First-principles data

Ti2Zn3Ga3 (Pmmm) was studied in DFT-r2SCAN, where its B_0 equals 118 GPa.

Within DFT-r2SCAN, CaMg4Si2 (P42/mnm) is found to have a B_0 of 53 GPa.

Zr2Nb2Ru (I4/mmm) was studied in DFT-r2SCAN, where its B_0 equals 154 GPa.

Within DFT-r2SCAN, Nb4NiSi (P4/mcc) is found to have a B_0 of 200 GPa.

ZrPN3 (C2/c) was studied in DFT-r2SCAN, where its B_0 equals 201 GPa.

Within r2SCAN+rVV10, VMoTeSe3 (P3m1) is found to have a B_0 of 45 GPa.

LaCu8Al4 (I4/mmm) was studied in DFT-r2SCAN, where its B_0 equals 112 GPa.

Within DFT-r2SCAN, Ni2Zn2Ga (C2/m) is found to have a B_0 of 150 GPa.

Within DFT-r2SCAN, BaSr3In3 (R-3m) is found to have a B_0 of 24 GPa.

stannite-type Cu2CdSiTe4 was studied in r2SCAN+rVV10, where its B_0 equals 57 GPa.

C10H10N2O2S (Cc) was studied in r2SCAN+rVV10, where its B_0 equals 12 GPa.

Mg3PdPt2Ga3 (P-62m) was studied in DFT-r2SCAN, where its B_0 equals 99 GPa.

Within DFT-r2SCAN, La6Mg23Bi (Fm-3m) is found to have a B_0 of 39 GPa.

Within DFT-r2SCAN, La2RuRh3P4 (P-4m2) is found to have a B_0 of 161 GPa.

Ba2AgSn2 (C2/m) was studied in DFT-r2SCAN, where its B_0 equals 30 GPa.

NbNi5Zn2 (I4/mmm) was studied in DFT-r2SCAN, where its B_0 equals 195 GPa.

CuC4N2H4Cl2 (C2/m) was studied in r2SCAN+rVV10, where its B_0 equals 28 GPa.

Within DFT-r2SCAN, Y2PtSi2 (C2/m) is found to have a B_0 of 111 GPa.

Eu2In (Pnma) was studied in DFT-r2SCAN, where its B_0 equals 26 GPa.

Within DFT-r2SCAN, NbWMn4 (P-3m1) is found to have a B_0 of 122 GPa.

W3NiP4 (Pm) was studied in DFT-r2SCAN, where its B_0 equals 205 GPa.

Within DFT-r2SCAN, Sr2Ag3Zn4Al (P-4m2) is found to have a B_0 of 58 GPa.

Within r2SCAN+rVV10, Sb2Te (Cmcm) is found to have a B_0 of 56 GPa.

Within DFT-r2SCAN, Zr5NiPb3 (P63/mcm) is found to have a B_0 of 108 GPa.

double perovskite Sr2TmRuO6 was studied in DFT-r2SCAN, where its B_0 equals 157 GPa.

La4RhZn (F-43m) was studied in DFT-r2SCAN, where its B_0 equals 47 GPa.

Na2CuMnF8 (C2/m) was studied in r2SCAN+U, where its B_0 equals 46 GPa.

Within DFT-r2SCAN, DyCd (Pm-3m) is found to have a B_0 of 63 GPa.

TaNi7P2 (I4/mmm) was studied in DFT-r2SCAN, where its B_0 equals 215 GPa.

Sc4Bi2AsTe (P2/m) was studied in r2SCAN+rVV10, where its B_0 equals 73 GPa.

Within DFT-r2SCAN, AgAlSeS (Cc) is found to have a B_0 of 63 GPa.

Within r2SCAN+rVV10, Rb2Te5 (C2/m) is found to have a B_0 of 18 GPa.